Computed values

1. Sr2ZrTiO6 (space group Amm2): SevenNet-l3i5+D3(BJ) (machine-learned potential) isotropic shear modulus μ (Hill approximation) 37.78 GPa, modulus of elasticity (Hill average) 103.6 GPa, Hill-averaged Poisson ratio 0.371, longitudinal wave velocity of the polycrystalline aggregate 6.057 km/s, polycrystalline shear wave velocity 2.739 km/s, Debye temperature from elastic wave velocities 385.9 K
2. orthorhombic Bi1 Ga1 In2 Sb2 (space group Imm2, No. 44): GGA-PBEsol (remark: doubtful) isotropic shear modulus μ (Hill approximation) 19.98 GPa, modulus of elasticity (Hill average) 51.78 GPa, Hill-averaged Poisson ratio 0.296, longitudinal wave velocity of the polycrystalline aggregate 3.338 km/s, polycrystalline shear wave velocity 1.798 km/s, Debye temperature from elastic wave velocities 185.1 K
3. CuSbCl4 (space group P2/m): DFT-LDA isotropic shear modulus μ (Hill approximation) 10.88 GPa, modulus of elasticity (Hill average) 29.93 GPa, Hill-averaged Poisson ratio 0.375, longitudinal wave velocity of the polycrystalline aggregate 3.668 km/s, polycrystalline shear wave velocity 1.638 km/s
4. rhombohedral SnZnSe2 (tin zinc selenide) (space group R-3m, No. 166): PET-MAD-S 1.6 (machine-learned potential) isotropic shear modulus μ (Hill approximation) 22.86 GPa, modulus of elasticity (Hill average) 61.19 GPa, c11 91.81 GPa, c12 52.17 GPa, c13 44.95 GPa, c33 100.6 GPa